Formula; Symmetry; Case; measured; Theory; Remark; Result
TaRuRhGa; No. 119; (100) face, 8.2 Å thick; -; DFT-PBEsol; -; density of states within about 0.2 eV of the Fermi level 0.736 states/eV per atom
IrCoGa2; Fm-3m; Fe substituting for Ir, 1 in 8; -; DFT (r2SCAN); doubtful; net spin moment of the cell 5.697 μB
Cs₂CaCl₂I₂; No. 139; (100) face, 13.5 Å thick; -; GAM; doubtful: it includes the strain energy of another functional's geometry; surface energy 0.19 J/m2
L12 TiIr₃; No. 221; (111) face, 11.1 Å thick; -; DFT-PBEsol; -; density of states within about 0.2 eV of the Fermi level 1.010 states/eV per atom
TiCo₂Al₅; No. 10; -; -; DFT (LDA); -; density of states within about 0.4 eV of the Fermi level 0.666 states/eV per atom
TaAs2; C2/m; (010) surface, 5.1 Å film; -; DFT-PBEsol; -; calculated band gap 0.00 eV
In₂TeSe; No. 8; two-dimensional crystal, 2-layer stack; -; r2SCAN+D4; -; cleavage energy 0.30 J/m2
MgAg₂SiS₄; No. 42; -; -; DFT-PBEsol; doubtful; hole mass (harmonic mean over directions) 1.050 m_e
Mn2Pd3Au6; C2/m; -; -; optB86b-vdW; -; "density of states within about 0.4 eV of the Fermi level 0.397 states/eV per atom; spin polarisation near the Fermi level -24.88 %; largest spin moment on one atom 3.884 μB"
Sc2Rh3Ga; P-3m1; -; -; TM; doubtful: it includes the strain energy of another functional's geometry; formation energy -0.96 eV/atom
HfFe4Ge2; P42/mnm; neutral Fe vacancy, 28-atom cell, from the pure elements; -; PET-OMat-S (machine-learned potential); -; formation energy 0.97 eV
W₃MoGe₂Si₆; No. 12; Al replacing Si (Al_Si) (next to 3 Mo, 5 Si and 2 W), on 1 of 18 sublattice sites; -; DFT (r2SCAN); -; density of states within about 0.4 eV of the Fermi level 0.173 states/eV per atom
2H-tungsten diselenide; -; -; band gap = 1.2 eV (layer-type); GW (G0W0@HSE06); -; "calculated widest gap near the Fermi level 1.561 eV; calculated gap between filled and empty levels 1.561 eV"
Ti₄ZnInN₂; No. 187; C replacing N (C_N), on 1 of 8 sublattice sites; -; hybrid DFT (HSE06); -; substitution energy 1.34 eV
Ba₂Ir₃O₉; No. 197; Sb replacing Ir (Sb_Ir), on 1 of 6 sublattice sites; -; vdW-DF; -; density of states within about 0.4 eV of the Fermi level 0.490 states/eV per atom
LaY₂Fe₂Ni₇; No. 5; -; -; DFT (r2SCAN); -; formation energy -0.25 eV/atom
In₄GaAl₂As₇; No. 1; neutral Al on the As site (Al_As) (site 7 of 7), pure-element reservoirs, 28-atom supercell; -; mBEEF; doubtful: it includes the strain energy of another functional's geometry; formation energy 3.18 eV
YInSe₃; No. 156; two-dimensional crystal, layer number N = 1; -; N12-SX; doubtful; ionization energy 7.31 eV
Mo₂IrCo; No. 123; Ni replacing Co (Ni_Co), on 1 of 8 sublattice sites; -; hybrid DFT (HSE06); -; density of states within about 0.4 eV of the Fermi level 0.462 states/eV per atom
Al2AsSb; I-42d; Ga substituting for Al, 1 in 20; -; hybrid DFT (HSE06); -; "calculated widest gap near the Fermi level 1.901 eV; calculated gap between filled and empty levels 1.901 eV"
Ag₁₄SnGe; No. 38; neutral O at an interstitial site (Oᵢ), 32-atom host supercell; -; hybrid DFT (HSE06); -; density of states within about 0.4 eV of the Fermi level 0.250 states/eV per atom
Nb (niobium); No. 227; (111) face, 6.6 Å thick; Nb (bcc, Im-3m): work function = 4.36 eV (single crystal, (111) face); DFT-PBEsol; -; work function 4.49 eV
VMo2CrN4; P-6m2; -; -; hybrid DFT (HSE06); doubtful: it includes the strain energy of another functional's geometry; formation energy -0.47 eV/atom
Ru₃Co₅; No. 25; -; -; DFT (r2SCAN); -; "density 10.41 g/cm³; mean distance to the nearest neighbour 2.475 Å; lattice constant a 2.637 Å; lattice constant b 4.126 Å; lattice constant c 8.767 Å; mean distance from Co to its 12 nearest neighbours 2.541 Å"
shandite Ni₃Pb₂S₂; -; Zn replacing Ni (Zn_Ni), on 1 of 12 sublattice sites; -; DFT (r2SCAN); doubtful; substitution energy 0.53 eV
Ta₄Mo₃; No. 166; Ti replacing Ta (Ti_Ta) (site 1 of 2), on 1 of 16 sublattice sites; -; SevenNet-0 (machine-learned potential); -; substitution energy -0.14 eV
Y4SiSb2; I-42d; Bi substituting for Sb, 1 in 8; -; PET-OMat-S (machine-learned potential); -; substitution energy 0.65 eV
Hg₃SSe₂; No. 9; -; -; DFT (r2SCAN); -; formation energy -0.24 eV/atom
NbV₅; No. 164; (10-10) face, 11.1 Å thick; -; DFT (r2SCAN); -; work function 3.85 eV
BaMoSbO₆; No. 149; (11-20) face, 5.4 Å thick; -; DFT-PBEsol; doubtful; density of states within about 0.2 eV of the Fermi level 0.063 states/eV per atom
Ca₃CoMnO₆; No. 167; neutral O vacancy (V_O), 44-atom host supercell; -; DFT (r2SCAN); -; "net spin moment of the cell 24 μB; largest spin moment on one atom 3.069 μB"
Hf3Si; I4/mmm; neutral Hf vacancy (site 2 of 2), 36-atom cell; -; vdW-DF-C09; -; density of states within about 0.4 eV of the Fermi level 0.860 states/eV per atom